Simulation summary

vdW-DF2 gives LaAl3 [R-3m] an electronic density of states near the Fermi level (within about 0.4 eV) of 0.604 states/eV per atom and a ΔE relative to P63/mmc of 97.19 meV atom⁻¹.

PBEsol predicts that Ba2ZnO2Br2 [C2/m] has a volume per atom of 24 Å^3/atom.

DD-PBE0 gives Cd3Zn4Se7 [R3] a computed bandgap of 1.9 eV.

SG4 gives Na2SnF6 [P-31m] a computed bandgap of 5.4 eV.

HSE06 predicts that Ca2C [Fm-3m] (remark: without LO-TO splitting) has a highest-frequency Γ mode without LO–TO splitting of 270 cm⁻¹.

PBEsol predicts that In2Ga3N5 [I-4m2] has a bulk modulus B of 164 GPa.

optPBE-vdW predicts that Ba2Ga3Si [P6/mmm] (-1% isotropic strain within the (11-20) plane) has an electronic density of states near the Fermi level (within about 0.4 eV) of 0.493 states/eV per atom, a ΔE vs. the undeformed cell of 1.728 meV atom⁻¹ and an average in-plane stress (tensile positive) of -0.971 GPa.

rev-vdW-DF2 predicts that Nb2C [Pnnm] has an enthalpy of formation of -0.6 eV/atom. Experimentally, Nb2C (cph metal sublattice) has a formation enthalpy of -195 kJ/mol (298 K).